DFT results

| compound | space group | functional | intensity reflection coefficient at 450 nm [%] | intensity reflection coefficient at 550 nm [%] | intensity reflection coefficient at 633 nm [%] | intensity reflection coefficient at 650 nm [%] |
|---|---|---|---|---|---|---|
| BaMgIrZn2 | P4/mmm | r²SCAN | 36 | 33 | 29 | 28 |
| Sc2HfSb3 | I4/mmm | r²SCAN+rVV10 | 44 | 43 | 41 | 40 |
| VRh5 | Cmmm | r²SCAN | 76 | 77 | 77 | 77 |
| titanium ruthenium antimonide (TiRuSb) | #62 | r²SCAN | 52 | 55 | 53 | 53 |
| lanthanum palladium platinum antimonide (La2PdPtSb2) | #156 | r²SCAN+rVV10 | 42 | 44 | 54 | 55 |
| intermetallic Ni7Au2 | #162 | r²SCAN | 62 | 68 | 71 | 72 |
| intermetallic LaMg2Cu2Sn2 | #166 | r²SCAN | 52 | 46 | 40 | 41 |
| intermetallic NiPtZn2 | #225 | r²SCAN | 57 | 54 | 50 | 51 |